DFT results

At the HSE06 ΔSCF on r2SCAN geometries level, a metal with a share of the trapped electrons at an O vacancy (charge 0) in amorphous InGaZnO4 (cooled at 3 K/ps) (remark: not checked against measurements; a learned potential made the glass; some sites may ionize in a larger cell; some sites include a lasting rearrangement of the glass) shows an average In 3d chemical shift at 18 indium sites from the mean indium binding energy in the defect-free film of -0.41 eV, a minimum In 3d core-level shift (CLS) across 18 In sites, referenced to the mean In binding energy in the defect-free film of -0.91 eV, an In 3d binding energy minus its mean over In atoms in the defect-free film, highest of 18 sites where the atom in question is In of -0.02 eV, a 1σ of the In 3d CLS (N = 18 sites with In as that atom) of 0.31 eV, an In 3d ⟨ΔE_b⟩ over the 8 sites with bonds to 4 O (zero at the mean In binding energy of the film without defects) of -0.35 eV and an In 3d ⟨ΔE_b⟩ over the 8 sites with bonds to 5 O (zero at the mean In binding energy of the film without defects) of -0.51 eV.